Calculated properties

Formula, Symmetry, Case, Method, Remark, Formation enthalpy [eV]
Hf4GePN2, "P-6m2, no. 187", "neutral interstitial oxygen atom (O_i), 32-atom cell, from the pure elements", r2SCAN meta-GGA, doubtful, -2.22
MgScPt, Pnma, "neutral Sc-on-Mg antisite, 24-atom cell, from the pure elements", r2SCAN meta-GGA, -, -0.16
RuAuZn2, P4/mmm, "neutral Zn-on-Au antisite, 32-atom cell, from the pure elements", r2SCAN+SOC, doubtful: it includes the strain energy of another functional's geometry, 0.01
intermetallic V15Rh, "Pm-3m, no. 221", "neutral rhodium-on-vanadium antisite defect (Rh_V) (site 2 of 4), 32-atom cell, Rh-rich", HSE06 hybrid DFT, doubtful: it includes the strain energy of another functional's geometry, -2.33
Hf3TiS7Se, "Cm, no. 8", "neutral missing sulfur atom (v_S) (site 6 of 7), 36-atom cell, from the pure elements", SevenNet-l3i5 (machine-learned potential), doubtful: it includes the strain energy of another functional's geometry, 2.36
Hf3Ta2Ge3, P63/mcm, "neutral Ne interstitial, 32-atom cell, from the pure elements", r2SCAN+D3(BJ)-ATM, -, 4.21
La2Y4Sn3O2 (lanthanum yttrium tin oxide), "I4/mmm, no. 139", "neutral yttrium-on-tin antisite defect (Y_Sn) (9-fold site), 33-atom cell, from the pure elements", HSE06 hybrid DFT, doubtful: it includes the strain energy of another functional's geometry, 3.98
wurtzite AlAs, P63mc, "neutral Li interstitial, 48-atom cell, As-rich", TPSS, doubtful: it includes the strain energy of another functional's geometry, 0.71
InAl5P4Sb2, "P3m1, no. 156", "neutral missing aluminum atom (v_Al) (site 1 of 5), 48-atom cell, from the pure elements", r2SCAN+SOC, doubtful: it includes the strain energy of another functional's geometry, 3.68
SrZnSb2 (strontium zinc antimonide), "I4/mmm, no. 139", "neutral zinc-on-antimony antisite defect (Zn_Sb) (8-fold site), 40-atom cell, from the pure elements", PET-OMAD-S (machine-learned potential), -, 0.73
MgMoF6 (magnesium molybdenum fluoride), "R-3, no. 148", "neutral magnesium-on-molybdenum antisite defect (Mg_Mo), 32-atom cell, from the pure elements", DFT (PBEsol), -, -1.76
In6GaTe4Se3, "Cm, no. 8", "neutral missing indium atom (v_In) (site 3 of 6), 42-atom cell, from the pure elements", r2SCAN meta-GGA, -, 0.08
Rb4Au2O (rubidium gold oxide), "C2/m, no. 12", "neutral missing rubidium atom (v_Rb) (16-fold site), 35-atom cell, from the pure elements", r2SCAN meta-GGA, -, 2.05
MgCu2SiS2Se2, "C2, no. 5", "neutral silicon-on-magnesium antisite defect (Si_Mg), 32-atom cell, from the pure elements", DFT (PBEsol), -, 3.53
Sc5Ge2Te2, Cmce, "neutral Sc-on-Ge antisite, 36-atom cell, from the pure elements", HSE06 hybrid DFT, doubtful: it includes the strain energy of another functional's geometry, 3.80
YbCoIn5, P4/mmm, "neutral In vacancy (12-fold site), 28-atom cell, from the pure elements", DFT (PBEsol), -, 1.39
MnWO4 (manganese tungsten oxide), "P-1, no. 2", "neutral manganese-on-tungsten antisite defect (Mn_W), 36-atom cell, from the pure elements", r2SCAN meta-GGA, -, 1.36
In4Ga3N7 (indium gallium nitride), "R3m, no. 160", "neutral indium-on-gallium antisite defect (In_Ga) (site 1 of 3), 42-atom cell, from the pure elements", vdW-DF2, doubtful: it includes the strain energy of another functional's geometry, 1.40
intermetallic Ti2MoRh9, "P4/mmm, no. 123", "neutral missing rhodium atom (v_Rh) (site 3 of 4), 48-atom cell, from the pure elements", BEEF-vdW, doubtful: it includes the strain energy of another functional's geometry, 2.50
intermetallic La2Ir, "P-3m1, no. 164", "neutral interstitial hydrogen atom (H_i), 27-atom cell, La-rich", r2SCAN meta-GGA, -, -0.69
intermetallic Sc4Rh2PtGa, "R-3m, no. 166", "neutral missing gallium atom (v_Ga), 32-atom cell, from the pure elements", PET-OMat-S (machine-learned potential), -, 1.29
Ca2GeP2, "Cmc21, no. 36", "neutral missing phosphorus atom (v_P) (5-fold site), 30-atom cell, from the pure elements", DFT (PBEsol), -, 1.59
InAlAsSb, "R3m, no. 160", "neutral missing arsenic atom (v_As) (next to 3 Al and 1 In), 32-atom cell, from the pure elements", r2SCAN meta-GGA, -, 3.53
CsNaC2 (cesium sodium carbide), "Pbcm, no. 57", "neutral missing carbon atom (v_C) (5-fold site), 32-atom cell, from the pure elements", SevenNet-0 (machine-learned potential), doubtful: a label or description may not fit the structure that was computed, 2.79